DFT results

Sr2SF2 (P-3m1)
functional: r2SCAN
lattice thermal conductivity along the most conductive direction at 300 K (BTE, r2SCAN): 6.19 W/mK

CuHg2GaS4 (I-4)
functional: r2SCAN
lattice thermal conductivity along the most conductive direction at 300 K (BTE, r2SCAN): 1.00 W/mK

Mg2Si2As3P (C2)
functional: r2SCAN
lattice thermal conductivity along the most conductive direction at 300 K (BTE, r2SCAN): 18.30 W/mK

iridium tantalum oxide IrTaO4 (I4_1md)
functional: r2SCAN
lattice thermal conductivity along the most conductive direction at 300 K (BTE, r2SCAN): 14.42 W/mK

indium tin telluride InSnTe3 (R-3), temperature: 300
functional: r2SCAN+rVV10
lattice thermal conductivity along the most conductive direction at 300 K (BTE, r2SCAN): 1.69 W/mK
mean κ_lat at 300 K with no phonon–isotope scattering (r2SCAN phonon BTE): 1.37 W/mK
four-phonon (4ph) share of scattering among the phonons responsible for heat transport at 300 K from the Peierls–Boltzmann equation in r2SCAN: 7.7 %
mean free path above which phonons carry half of the heat at 300 K (Boltzmann transport, r²SCAN): 34.7 nm
κL along a at 300 K (BTE, r2SCAN): 1.69 W/mK
component of the lattice thermal conductivity tensor along b at 300 K (DFT-r2SCAN, BTE): 1.69 W/mK

zirconium molybdenum oxide ZrMo2O8 (C2/c)
functional: r2SCAN
lattice thermal conductivity along the most conductive direction at 300 K (BTE, r2SCAN): 2.64 W/mK

Mg2CdZn2Se5 (Imm2)
functional: r2SCAN
lattice thermal conductivity along the most conductive direction at 300 K (BTE, r2SCAN): 8.27 W/mK

Ge2ON2 (Cmc2_1), temperature: 300, grain: 20
functional: r2SCAN
lattice thermal conductivity along the most conductive direction at 300 K (BTE, r2SCAN): 49.69 W/mK
mean κ_lat at 300 K with no phonon–isotope scattering (r2SCAN phonon BTE): 44.31 W/mK
four-phonon (4ph) share of scattering among the phonons responsible for heat transport at 300 K from the Peierls–Boltzmann equation in r2SCAN: 7.7 %
mean free path above which phonons carry half of the heat at 300 K (Boltzmann transport, r²SCAN): 224.0 nm
κL along a at 300 K (BTE, r2SCAN): 31.50 W/mK
component of the lattice thermal conductivity tensor along b at 300 K (DFT-r2SCAN, BTE): 45.32 W/mK

HgCu2SiTe3Se (Cm)
functional: r2SCAN+rVV10
lattice thermal conductivity along the most conductive direction at 300 K (BTE, r2SCAN): 1.98 W/mK

bismuth tungsten oxide Bi2WO6 (Pca2_1), temperature: 300
functional: r2SCAN
lattice thermal conductivity along the most conductive direction at 300 K (BTE, r2SCAN): 2.39 W/mK
mean κ_lat at 300 K with no phonon–isotope scattering (r2SCAN phonon BTE): 1.97 W/mK
four-phonon (4ph) share of scattering among the phonons responsible for heat transport at 300 K from the Peierls–Boltzmann equation in r2SCAN: 12.0 %
mean free path above which phonons carry half of the heat at 300 K (Boltzmann transport, r²SCAN): 2.9 nm
κL along a at 300 K (BTE, r2SCAN): 2.27 W/mK
component of the lattice thermal conductivity tensor along b at 300 K (DFT-r2SCAN, BTE): 1.22 W/mK

calcium indium oxide CaIn2O4 (Pnma), temperature: 300
functional: r2SCAN
lattice thermal conductivity along the most conductive direction at 300 K (BTE, r2SCAN): 5.68 W/mK
mean κ_lat at 300 K with no phonon–isotope scattering (r2SCAN phonon BTE): 3.48 W/mK
four-phonon (4ph) share of scattering among the phonons responsible for heat transport at 300 K from the Peierls–Boltzmann equation in r2SCAN: 19.1 %
mean free path above which phonons carry half of the heat at 300 K (Boltzmann transport, r²SCAN): 13.6 nm
κL along a at 300 K (BTE, r2SCAN): 2.27 W/mK
component of the lattice thermal conductivity tensor along b at 300 K (DFT-r2SCAN, BTE): 5.68 W/mK

wurtz-kesterite SnZnLi2Se4
functional: r2SCAN+rVV10
lattice thermal conductivity along the most conductive direction at 300 K (BTE, r2SCAN): 5.30 W/mK

Cu2Ga2TeSe3 (C2)
functional: r2SCAN+rVV10
lattice thermal conductivity along the most conductive direction at 300 K (BTE, r2SCAN): 8.19 W/mK

ZnAg2SiTe4 (I-4)
functional: r2SCAN+rVV10
lattice thermal conductivity along the most conductive direction at 300 K (BTE, r2SCAN): 1.10 W/mK

spinel Al2CdO4
functional: r2SCAN
lattice thermal conductivity along the most conductive direction at 300 K (BTE, r2SCAN): 11.28 W/mK

rubidium magnesium chloride Rb6MgCl8 (Fm-3m)
functional: r2SCAN
lattice thermal conductivity along the most conductive direction at 300 K (BTE, r2SCAN): 0.90 W/mK
lattice thermal conductivity enhancement on isotopic purification at 300 K (r2SCAN): 0.52 %

SnAl2O4F2 (Pnma)
functional: r2SCAN
lattice thermal conductivity along the most conductive direction at 300 K (BTE, r2SCAN): 9.23 W/mK

PtSe (P42/mmc), temperature: 300
functional: r2SCAN
lattice thermal conductivity along the most conductive direction at 300 K (BTE, r2SCAN): 39.53 W/mK
mean κ_lat at 300 K with no phonon–isotope scattering (r2SCAN phonon BTE): 38.82 W/mK
four-phonon (4ph) share of scattering among the phonons responsible for heat transport at 300 K from the Peierls–Boltzmann equation in r2SCAN: 9.0 %
mean free path above which phonons carry half of the heat at 300 K (Boltzmann transport, r²SCAN): 176.0 nm
κL along a at 300 K (BTE, r2SCAN): 39.53 W/mK
component of the lattice thermal conductivity tensor along b at 300 K (DFT-r2SCAN, BTE): 39.53 W/mK

AlZnPSe (R3m)
functional: r2SCAN
lattice thermal conductivity along the most conductive direction at 300 K (BTE, r2SCAN): 26.86 W/mK
lattice thermal conductivity enhancement on isotopic purification at 300 K (r2SCAN): 5.55 %

magnesium cadmium selenide MgCdSe2 (Pna2_1), temperature: 300
functional: r2SCAN+rVV10
lattice thermal conductivity along the most conductive direction at 300 K (BTE, r2SCAN): 4.63 W/mK
mean κ_lat at 300 K with no phonon–isotope scattering (r2SCAN phonon BTE): 4.28 W/mK
four-phonon (4ph) share of scattering among the phonons responsible for heat transport at 300 K from the Peierls–Boltzmann equation in r2SCAN: 18.9 %
mean free path above which phonons carry half of the heat at 300 K (Boltzmann transport, r²SCAN): 101.8 nm
κL along a at 300 K (BTE, r2SCAN): 3.87 W/mK
component of the lattice thermal conductivity tensor along b at 300 K (DFT-r2SCAN, BTE): 4.06 W/mK

lead lutetium telluride PbLu2Te4 (P2/m)
functional: r2SCAN+rVV10
lattice thermal conductivity along the most conductive direction at 300 K (BTE, r2SCAN): 1.90 W/mK

CdCu2SiSe2S2 (C2)
functional: r2SCAN
lattice thermal conductivity along the most conductive direction at 300 K (BTE, r2SCAN): 3.51 W/mK

AlZnAsSe (Cc), temperature: 300
functional: r2SCAN+rVV10
lattice thermal conductivity along the most conductive direction at 300 K (BTE, r2SCAN): 12.59 W/mK
mean κ_lat at 300 K with no phonon–isotope scattering (r2SCAN phonon BTE): 11.61 W/mK
four-phonon (4ph) share of scattering among the phonons responsible for heat transport at 300 K from the Peierls–Boltzmann equation in r2SCAN: 8.3 %
mean free path above which phonons carry half of the heat at 300 K (Boltzmann transport, r²SCAN): 219.0 nm
κL along a at 300 K (BTE, r2SCAN): 11.51 W/mK
component of the lattice thermal conductivity tensor along b at 300 K (DFT-r2SCAN, BTE): 10.30 W/mK

ilmenite SnMgO3
functional: r2SCAN
lattice thermal conductivity along the most conductive direction at 300 K (BTE, r2SCAN): 14.05 W/mK